Simulation summary

LaPdMnGe2 (F222) by PBEsol => density of states within about 0.4 eV of the Fermi energy 0.579 states/eV per atom, degree of spin polarisation around EF -3.62 %, max. atomic spin moment ms 3.372 Bohr magnetons
Rh3Pd3Zn3InGa2 (Cmm2) by HSE06 => density of states within about 0.4 eV of the Fermi energy 0.257 states/eV per atom, ΔE_mix vs. P4mm RhPdZnGa and P4mm RhPdZnIn 16.97 meV per atom
Sr2IrPtN2 (Pmmm) by HISS => density of states within about 0.4 eV of the Fermi energy 0.222 states/eV per atom
RuZr (R-3m) by MS2 => density of states within about 0.4 eV of the Fermi energy 0.310 states/eV per atom
Ti2TaMo3 (Pm) by SOGGA => density of states within about 0.4 eV of the Fermi energy 0.918 states/eV per atom
CaYPt2Cd (C2) by mTASK => density of states within about 0.4 eV of the Fermi energy 0.392 states/eV per atom
LuScTi4Co6 (I4/mmm), under 7.5 GPa by PBEsol+SOC => density of states within about 0.4 eV of the Fermi energy 0.947 states/eV per atom, max. atomic spin moment ms 0.571 Bohr magnetons, maximum absolute local orbital moment 0.028 Bohr magnetons
CuInAlGa3O8 (R3m) by r²SCAN => density of states within about 0.4 eV of the Fermi energy 0.399 states/eV per atom, maximum zone-centre vibrational frequency of the computational cell 742.1 cm^-1, ΔE_mix vs. F-43m CuInAl4O8 and F-43m CuInGa4O8 2.529 meV per atom
TaNbNi6 (Cmmm) by r²SCAN => density of states within about 0.4 eV of the Fermi energy 0.449 states/eV per atom, arithmetic mean of the Voigt and Reuss shear moduli 99.61 GPa, E_Hill 261.9 GPa, maximum zone-centre vibrational frequency of the computational cell 264.0 cm^-1, ΔE_mix vs. I4/mmm TaNi3 and I4/mmm NbNi3 0.279 meV per atom, polycrystalline Poisson's ratio ν (Hill average) 0.315
TiSi4TaC6 (P3m1), (10-10)-plane biaxial strain: -1.2% by N12 (remark: doubtful: the average over energy may be far from the value at the Fermi level itself, and can even change the other way) => density of states within about 0.4 eV of the Fermi energy 0.172 states/eV per atom
osmium (Os) (P6_3/mmc) by SG4 (remark: doubtful) => density of states within about 0.4 eV of the Fermi energy 0.562 states/eV per atom
HfTa2Zr3N6 (P-6m2) by HISS => density of states within about 0.4 eV of the Fermi energy 0.276 states/eV per atom
NbSi5Mo2Ru4 (I4/mmm) by r2SCAN+SOC => density of states within about 0.4 eV of the Fermi energy 0.459 states/eV per atom
Sr7CaAs4 (R3m), at the lattice parameters of Sr7CaP4 by HSE06 => density of states within about 0.4 eV of the Fermi energy 0.412 states/eV per atom
Ta6Cr2MoCo3 (Immm) by HISS => density of states within about 0.4 eV of the Fermi energy 0.409 states/eV per atom, degree of spin polarisation around EF 47.99 %, max. atomic spin moment ms 1.803 Bohr magnetons
Mg3ZnZr4Bi4 (I4mm) by HSE06 => density of states within about 0.4 eV of the Fermi energy 0.343 states/eV per atom
Cu3BiS4 (I-42m) by TM => density of states within about 0.4 eV of the Fermi energy 0.606 states/eV per atom
LuWO4 (P2/c), under 10 GPa by PBEsol => density of states within about 0.4 eV of the Fermi energy 0.444 states/eV per atom
ScNi2Zn (Immm) by HISS => density of states within about 0.4 eV of the Fermi energy 0.497 states/eV per atom
CuAl2-type Ta2Ni by PBEsol => density of states within about 0.4 eV of the Fermi energy 0.910 states/eV per atom, maximum zone-centre vibrational frequency of the computational cell 345.8 cm^-1
Zr4RuRh (P4/mmm) by HSE06 => density of states within about 0.4 eV of the Fermi energy 0.614 states/eV per atom
LaMo2C2 (I4/mmm) by LDA => density of states within about 0.4 eV of the Fermi energy 0.521 states/eV per atom
ZrTi (P-3m1), 4 + 4 superlattice by rev-vdW-DF2 => density of states within about 0.4 eV of the Fermi energy 1.330 states/eV per atom
HfSi5Mo2Ru4 (I4/mmm) by PBEsol => density of states within about 0.4 eV of the Fermi energy 0.506 states/eV per atom, arithmetic mean of the Voigt and Reuss shear moduli 97.58 GPa, E_Hill 259.1 GPa, elastic stiffness c11 376.8 GPa, elastic stiffness c12 193.3 GPa, elastic stiffness c13 181.3 GPa
TaVN2 (P321) by HSE06 => density of states within about 0.4 eV of the Fermi energy 0.173 states/eV per atom
Sr3LaFe4C4 (I4mm) by HISS => density of states within about 0.4 eV of the Fermi energy 0.365 states/eV per atom
Hf2ZrPd3Zn6 (Imm2) by PBEsol => density of states within about 0.4 eV of the Fermi energy 0.418 states/eV per atom, arithmetic mean of the Voigt and Reuss shear moduli 28.45 GPa, E_Hill 80.00 GPa, polycrystalline Poisson's ratio ν (Hill average) 0.406, polycrystalline longitudinal sound velocity 4.177 km/s, transverse sound velocity vt of the polycrystalline aggregate 1.663 km/s
niobium disulfide (NbS2) (C2/m) by SCAN+rVV10 => density of states within about 0.4 eV of the Fermi energy 0.509 states/eV per atom
Ni6Au3ZnCu2 (C2/m) by PBEsol => density of states within about 0.4 eV of the Fermi energy 1.159 states/eV per atom, degree of spin polarisation around EF -31.99 %, arithmetic mean of the Voigt and Reuss shear moduli 63.95 GPa, E_Hill 172.8 GPa, maximum zone-centre vibrational frequency of the computational cell 251.9 cm^-1, max. atomic spin moment ms 0.346 Bohr magnetons
CrAu5 (Cmmm) by r2SCAN-L => density of states within about 0.4 eV of the Fermi energy 0.349 states/eV per atom, max. atomic spin moment ms 3.807 Bohr magnetons
TiPtFeAl (I-4m2) by r²SCAN => density of states within about 0.4 eV of the Fermi energy 0.454 states/eV per atom, degree of spin polarisation around EF 30.50 %, max. atomic spin moment ms 1.590 Bohr magnetons
Sc6P3TeSe2 (C2/m) by LDA => density of states within about 0.4 eV of the Fermi energy 0.424 states/eV per atom